r²SCAN on r²SCAN+rVV10 geometries gives a C atom (bonded to 2 F, and to O and Hf of the surface) of intact adsorbed CF2 on a-HfO2 with OH coverage of 6.7 nm⁻² (adsorbate coverage of 0.84 per nm²) (remark: one small patch, and a learned potential made the glass; partly dissociated, with a bond stretched by over 18%; at best metastable, as a reacted form is lower; a bond of the surface opens) a C Bader charge (ground state) of 1.22 e, a q_Bader(C) with the core hole (hole charge included) of 0.62 e and a ΔN_Bader of the adsorbate (core-hole state minus ground state, overestimates charge transfer) of 0.91. r²SCAN on r²SCAN+rVV10 geometries gives a C atom (in a molecule with no bond to the surface; bonded to 3 H and O) of intact adsorbed SiMe3(OMe) on Ru(0001)-p(2×2)-O (θ = 1/4, hcp sites) (adsorbate coverage of 0.99 per nm²) a C Bader charge (ground state) of 0.43 e, a q_Bader(C) with the core hole (hole charge included) of -0.62 e and a ΔN_Bader of the adsorbate (core-hole state minus ground state, overestimates charge transfer) of 0.30. r²SCAN on r²SCAN+rVV10 geometries gives a C atom (bonded to 2 H, C and Al; one of 3 alike) of intact adsorbed AlEt3 on AlN(0001), with NH2 on three in four of the top Al atoms and NH3 on the rest (coverage 1.00 per nm²) (remark: the slab has an unscreened polarization field) a C Bader charge (ground state) of -0.62 e, a q_Bader(C) with the core hole (hole charge included) of -1.29 e, a ΔN_Bader of the adsorbate (core-hole state minus ground state, overestimates charge transfer) of 0.10 and a full span of initial-state C 1s XPS shifts within the set of like atoms (highest − lowest) of 0.19 eV. r²SCAN on r²SCAN+rVV10 geometries gives a C atom (in C12H29N3Ta; bonded to N and 3 C) of the adsorbed product of the step N-H* + Ta(NtBu)(NEt2)3 → N-Ta(NtBu)(NEt2)2* + HNEt2 on (0001) face of beta-Si3N4 bearing 6.0 NH2 and 6.0 NH species per square nanometre (adsorbate coverage of 0.67 per nm²) (remark: the product may have lower forms) a C Bader charge (ground state) of 0.48 e, a q_Bader(C) with the core hole (hole charge included) of -0.64 e and a ΔN_Bader of the adsorbate (core-hole state minus ground state, overestimates charge transfer) of 0.12.